Formula	Space group	Case	Theory	Remark	Result
RuNi4Si10	C2/m	-	HSE03	-	density of states within about 0.4 eV of the Fermi level 0.207 states/eV per atom
trigonal Hf2TaNb3C6 (hafnium tantalum niobium carbide)	P-3m1	-	HSE	-	density of states within about 0.4 eV of the Fermi level 0.269 states/eV per atom
hexagonal Sc2Mn3Fe intermetallic	P63/mmc	-	r²SCAN	-	density of states within about 0.4 eV of the Fermi level 0.905 states/eV per atom; spin polarisation near the Fermi level 0.68 %; largest spin moment on one atom 2.039 μB
tetragonal Ba2Au3Sn4Ge (barium gold tin germanide)	P-4m2	-	AM05	-	density of states within about 0.4 eV of the Fermi level 0.374 states/eV per atom
orthorhombic Zr3TiNi8 intermetallic	Immm	-	GGA-PBEsol	-	density of states within about 0.4 eV of the Fermi level 0.868 states/eV per atom
tetragonal CaCoNiGe2 (calcium cobalt nickel germanide)	I-4m2	-	HSE	-	density of states within about 0.4 eV of the Fermi level 0.376 states/eV per atom; spin polarisation near the Fermi level -1.72 %; largest spin moment on one atom 1.835 μB
hexagonal Rh3Co7 intermetallic	P-6m2	Zn on the Co site (Zn_Co) (site 3 of 4), with 14.3% zinc	AM05	-	density of states within about 0.4 eV of the Fermi level 1.113 states/eV per atom; spin polarisation near the Fermi level -22.33 %; net spin moment of the cell 11.45 μB; largest spin moment on one atom 1.770 μB
trigonal K2MgCoH6 (potassium magnesium cobalt hydride)	P-3	-	HSE	-	density of states within about 0.4 eV of the Fermi level 0.241 states/eV per atom
cubic PtBiSb (platinum bismuth antimonide)	P213	neutral Bi antisite on the Pt site (Bi_Pt), calculated in a cell of 24 atoms	HSE	-	density of states within about 0.4 eV of the Fermi level 0.327 states/eV per atom
cubic Hf2RuRh intermetallic	Fm-3m	-	r²SCAN	-	density of states within about 0.4 eV of the Fermi level 0.700 states/eV per atom
γ-titanium aluminide	-	Ge on the Al site (Ge_Al), 1 of 16 replaced	r²SCAN	-	density of states within about 0.4 eV of the Fermi level 0.783 states/eV per atom
tetragonal BaSrMg2Si2 (barium strontium magnesium silicide)	P4mm	neutral Mg antisite on the Ba site (Mg_Ba), calculated in a cell of 24 atoms	HSEsol	-	density of states within about 0.4 eV of the Fermi level 0.087 states/eV per atom
orthorhombic Pd6AuCu2Sn3 intermetallic	Pmmm	neutral Cu antisite on the Sn site (Cu_Sn) (next to 2 Au, 2 Cu and 8 Pd), calculated in a cell of 24 atoms	r²SCAN	-	density of states within about 0.4 eV of the Fermi level 0.329 states/eV per atom
Sr3Mg4Au4	Immm	-	r²SCAN	-	density of states within about 0.4 eV of the Fermi level 0.460 states/eV per atom
orthorhombic Y2PtZn3 intermetallic	Pmm2	In on the Zn site (In_Zn) (next to 2 Pt and 1 Zn), 1 of 24 replaced	HSE	-	density of states within about 0.4 eV of the Fermi level 0.518 states/eV per atom
rhombohedral Cr2HfZrN4 (chromium hafnium zirconium nitride)	R3m	-	TM	-	density of states within about 0.4 eV of the Fermi level 0.245 states/eV per atom; spin polarisation near the Fermi level -41.99 %; largest spin moment on one atom 2.452 μB
hexagonal BaAgBi intermetallic	P-6m2	-	HSE	doubtful	density of states within about 0.4 eV of the Fermi level 0.072 states/eV per atom
trigonal Ti2AgCu3 intermetallic	P3m1	Zn on the Ag site (Zn_Ag), 1 of 9 replaced	r²SCAN	doubtful: the cell may not be fully relaxed	density of states within about 0.4 eV of the Fermi level 0.720 states/eV per atom
tetragonal MgLa2Zn4Si3 (magnesium lanthanum zinc silicide)	P-4m2	-	r²SCAN	-	density of states within about 0.4 eV of the Fermi level 0.298 states/eV per atom
Hf2PdCu	P4/mmm	Sc substituting for Hf, 1 in 16	r²SCAN	-	density of states within about 0.4 eV of the Fermi level 0.855 states/eV per atom
triclinic Hf4NbMoC5N	P1	-	HISS+SOC	-	density of states within about 0.4 eV of the Fermi level 0.295 states/eV per atom
cubic TiCoCuAl intermetallic	F-43m	W on the Ti site (W_Ti), 1 of 8 replaced	HSE	-	density of states within about 0.4 eV of the Fermi level 0.547 states/eV per atom
orthorhombic Sc2Ni2Si (scandium nickel silicide)	Immm	-	GGA-PBEsol	-	density of states within about 0.4 eV of the Fermi level 0.750 states/eV per atom
tetragonal Ba2CuO2F2	I4/mmm	neutral native O interstitial (O_i), calculated in a cell of 35 atoms	HSE	-	density of states within about 0.4 eV of the Fermi level 0.099 states/eV per atom